DFT results

a single Cu adatom at an A step (with a square microfacet) of Ti(0001); r2SCAN+rVV10; energy at the step's foot relative to the terrace: -0.688 eV
single Ru adatom at a close-packed step on vicinal Au(100); DFT-PBEsol (remark: the adatom is metastable, as it's lower once it enters or rearranges the surface); energy at the step's foot relative to the terrace: -0.238 eV
single Zn adatom at a close-packed step on vicinal Cu(100); DFT-PBEsol; energy at the step's foot relative to the terrace: -0.373 eV
Mn/Hf(0001) (single adatom, B step, triangular microfacet); RPBE (remark: functionals disagree on its spin); energy at the step's foot relative to the terrace: -0.451 eV
Al/Pt(111) (single adatom, B step, triangular microfacet); DFT-PBEsol; energy at the step's foot relative to the terrace: -0.860 eV
lone Bi adatom at a square-microfaceted A step on Al(111); r2SCAN+rVV10; energy at the step's foot relative to the terrace: -0.383 eV
lone Hf adatom at a square-microfaceted A step on Pd(111); RPBE (remark: the adatom is metastable, as it's lower once it enters or rearranges the surface; the slab's magnetism may be an artefact); energy at the step's foot relative to the terrace: -1.300 eV